Computed values

At the DFT (r2SCAN) level, aluminum substituting for silicon (Al_Si) in 3C-SiC (q = -1) shows a nearest-neighbor Al–C distance (4 C atoms) of 1.97 Å and a stretching force constant between aluminum and each of its 4 nearest carbon atoms of 8.8 eV/Å².
At the HSE06 ΔSCF on r²SCAN+rVV10 geometries level, a C atom (in C4H12NSi; bonded to 3 H and N; one of 2 alike) of reacted SiMe2(NMe2)2 (split into C4H12NSi (on Hf and O) and C2H6N (on Hf)) on clean m-HfO₂(-111) (areal coverage of 0.76 per square nanometer) (remark: not checked against measurements; other products may be lower) shows a C 1s binding energy shift relative to C bonded to 3 H and one N in gas-phase SiMe2(NMe2)2 of 0.32 eV.
According to r²SCAN + T-matrix and Boltzmann transport, a vacancy on O's site in wurtzite ZnO (space group #186) (BTE-RTA, T = 300 K, q = +2, n_def = 1e20 cm⁻³, carrier-phonon scattering not included) (remark: this method missed its lab check on dopants that give free carriers; the defect's scattering is probably a little low; a lower structure may have been missed; this charge state may not be the stable one) has a frequency at which the cumulative κ_L reaches 50% of its total of 1.8 THz and a phonon mean-free-path threshold below which 50% of heat conduction occurs of 68 nm.
At the ωB97M-V/SMD//B3LYP-D4 with no outer waters level, aqueous [RuOF3(OH)(H2O)] (distorted octahedral, singlet) shows a smallest WBI between Ru and a bonded F atom of 0.48, a largest WBI among the Ru–F bonds of 0.54, a Wiberg index of the ruthenium–oxo bond of 1.92, a Ru–OH Wiberg bond index of 0.82 and a Wiberg bond index (WBI) of the Ru–water bond of 0.17.
According to ωB97X-D3(BJ), gaseous SiHClBr2 (name: dibromochlorosilane) has a stockholder (Hirshfeld) charge on Si of 0.30 e, a stockholder (Hirshfeld) charge on H of -0.05 e, a stockholder (Hirshfeld) charge on Cl of -0.10 e and a Hirshfeld charge on each Br atom of -0.08 e.
At the r²SCAN+rVV10 on r²SCAN geometries level, cleavage through a sheet of interstitial H in the (111) plane of Al (space group Fm-3m) (4.84 H per nm² or 1 per 3 primitive cells of the plane, neutral cell, cut between atomic planes 2.30 Å apart) (remark: not checked against measurements) shows an ideal work of separation to form two relaxed surfaces of 1.751 J/m².
According to DFT (r2SCAN), interstitial carbon (Cᵢ) in gallium aluminum nitride GaAl₇N₈ (space group #8) (ordered alloy) has a shortest C–N bond length, q = +4 of 1.38 Å, a shortest C–N bond length, q = +2 of 1.19 Å, a shortest C–N bond length, q = +1 of 1.24 Å, a shortest C–N bond length, q = -1 of 1.40 Å and a shortest C–N bond length, q = -2 of 1.50 Å.
According to ωB97M-V//ωB97X-D3(BJ), the encounter complex for gas-phase conversion of TaBr₅ and Al(C₂H₅)₃ into Ta(C₂H₅)Br₄ and Al(C₂H₅)₂Br by ligand exchange (calculated as a singlet) (remark: not checked against measurements) has a ΔH(298 K) relative to separated reactants of -41.3 kJ/mol.
According to HSE06 (partly with r²SCAN force constants) + T-matrix and Boltzmann transport, phosphorus substituting for antimony (P_Sb) in zinc blende AlSb (with 1 × 10²⁰ cm⁻³ of charge-neutral defects) (remark: the same calculation in r2SCAN missed its lab check) has a phonon thermal conductivity at room temperature with the defect's mass mismatch but unchanged force constants of 36.1 W/m·K and a lattice thermal conductivity at room temperature with defect scattering from force-constant changes only of 49.3 W/m·K.
According to r²SCAN+rVV10, the reaction Hf(NMe2)4 → C8H23HfN4* + H* (by C-H scission, on the surface's metal atoms; Hf(NMe2)4 = tetrakis(dimethylamido)hafnium) at a full inhibitor layer of butanethiol (bound by BuSH → C4H9S* + ½ H2; 5.6 per nm²), less one molecule per cell, on pristine TiN(100) (A = 1.78 nm² per cell) (remark: not checked against measurements; from a constrained structure, not a true saddle; the reference layer relaxed to a lower form) has a transition-state level, with the zero of energy at the separated reactants of 2.76 eV and a ΔE_TS, inhibited minus uninhibited surface, each at its best site of 4.83 eV.
At the hybrid DFT (HSE06) level, C on S's site beside a vacancy of S in the same plane in free-standing monolayer 2H-WS2 (remark: a lower bound, as the guest's own compounds aren't counted; not checked against measurements) shows a formation energy in the neutral charge state in the W-rich limit, with C referenced to graphite of 4.33 eV and a formation energy in the neutral charge state in the S-rich limit, with C referenced to graphite of 7.07 eV.
At the LAK with a full core hole on r²SCAN geometries level, an O atom (neighbours Ga at 1.98 Å (which has 4 O), In at 2.13 Å (5 O), Zn at 2.16 Å (5 O), In at 2.20 Å (5 O); 2.27 Å from the defect) at an O vacancy (charge +2; the missing O was bonded to 1 In, 2 Ga and 1 Zn; nearest metals Ga at 2.3 Å, In at 2.4 Å, Ga at 2.5 Å, Ga at 2.8 Å and Zn at 2.9 Å) in amorphous InGaZnO₄ (remark: such values missed their lab check; a learned potential made the glass) shows a shift in the O K-edge absorption threshold with respect to the same atom without the defect of 0.03 eV and a change in oxygen K-edge X-ray absorption centroid energy from that of the same atom without the defect of 0.62 eV.